Simulation summary

Ce2 S5 Sn1 (space group Pbam, no. 55), -0.5% biaxial strain in the (100) plane by CHGNet 0.3.0 (machine-learned potential) (remark: doubtful: it relaxed to a cell whose proportions differ from the given one's by over 8%) => energy relative to the unstrained cell 0.295 meV/atom, mean in-plane stress, positive in tension -0.408 GPa
ordered CdSe0.5Te0.5 (space group P3m1, no. 156), -3% uniaxial strain along [1-100], other dimensions held by DFT-PBEsol => energy relative to the unstrained cell 6.295 meV/atom, uniaxial stress, positive in tension -2.049 GPa
ordered Na0.5Li2.5P (space group P3m1, no. 156), +2% biaxial strain in the (0001) plane, other dimensions held by DFT-PBEsol => energy relative to the unstrained cell 3.526 meV/atom, mean in-plane stress, positive in tension 1.933 GPa
Co2 Ni2 Ru1 Si10 (space group R-3m, no. 166), +2% biaxial strain in the (0001) plane by SevenNet-0 (machine-learned potential) => energy relative to the unstrained cell 3.270 meV/atom, mean in-plane stress, positive in tension 2.038 GPa
Mg1 O3 Zn2 (space group Cmc21, no. 36), +1% biaxial strain in the (010) plane by PET-OMAD-S+D3(BJ) (machine-learned potential) => energy relative to the unstrained cell 1.292 meV/atom, mean in-plane stress, positive in tension 1.788 GPa
B2 Co1 Fe1 (space group Pmc21, no. 26), -3.6% biaxial strain in the (001) plane by PET-OMat-S (machine-learned potential) => energy relative to the unstrained cell 31.27 meV/atom, mean in-plane stress, positive in tension -18.22 GPa
GeSi5N8 (space group Pm), -1.5% biaxial strain in the (001) plane by PET-OMat-S (machine-learned potential) => energy relative to the unstrained cell 6.747 meV/atom, mean in-plane stress, positive in tension -6.689 GPa
Mo1 Te2, two-dimensional structure, +1% biaxial strain in its plane by LAK => energy relative to the unstrained cell 2.128 meV/atom, mean in-plane stress, positive in tension 0.968 N/m
In2GaAlSbAs3 (space group Cm), -1.5% uniaxial strain along [100] by DFT (LDA) => energy relative to the unstrained cell 1.827 meV/atom, uniaxial stress, positive in tension -1.489 GPa
t-Se, -0.8% uniaxial strain along [11-20] by PBE+D4 => energy relative to the unstrained cell 0.141 meV/atom, uniaxial stress, positive in tension -0.194 GPa
C6 Si5 Sn1 (space group P3m1, no. 156), -4.5% uniaxial strain along [0001] by r2SCAN+D3(BJ)-ATM => energy relative to the unstrained cell 38.65 meV/atom, uniaxial stress, positive in tension -24.97 GPa
Y2TaNbO8 (space group P-4m2), -1% biaxial strain in the (100) plane by PET-MAD-S 1.6 (machine-learned potential) => energy relative to the unstrained cell 2.959 meV/atom, mean in-plane stress, positive in tension -3.268 GPa
Hf1 Te4 W1, two-dimensional structure, +1.5% biaxial strain in its plane by MACE-MPA-0 (machine-learned potential) => energy relative to the unstrained cell 3.479 meV/atom, mean in-plane stress, positive in tension 0.939 N/m
Tb2BiO2 (space group I4/mmm), -1.5% biaxial strain in the (100) plane by DFT-PBE (remark: doubtful) => energy relative to the unstrained cell 3.423 meV/atom
AuSn8Sb (space group C222), +1.5% biaxial strain in the (001) plane by PET-OMAD-S (machine-learned potential) => energy relative to the unstrained cell 1.928 meV/atom, mean in-plane stress, positive in tension 0.745 GPa
WTe2, sheet, +1% biaxial strain in its plane by DFT-r2SCAN => energy relative to the unstrained cell 2.468 meV/atom, mean in-plane stress, positive in tension 1.096 N/m